First-principles data

pristine TiN (100) facet, N atom (in C4H12HfN2; bonded to 2 C and Hf) of the adsorbed product of the step Hf(NMe2)3* → Hf(NMe2)2* + NMe2* (earlier: Hf(NMe2)4 dissociates at its bond to NMe2), at a coverage of 0.86/nm²
functional: r²SCAN ΔSCF on r²SCAN+rVV10 geometries
remark: not checked against measurements; the program warned about the relaxation's electronic state; the product may have lower forms
initial-state part of the N 1s shift (relative to N bonded to 2 C and Hf in gaseous Hf(NMe2)4, after adding the adsorbate-free surface's work function): 0.00 eV

bare anatase TiO2(101), N atom (bonded to N, and to Ti of the surface) of intact adsorbed N2O, coverage 0.86 per nm²
functional: r²SCAN ΔSCF on r²SCAN+rVV10 geometries
remark: not checked against measurements
initial-state part of the N 1s shift (relative to N bonded to N in gaseous N2O): 0.77 eV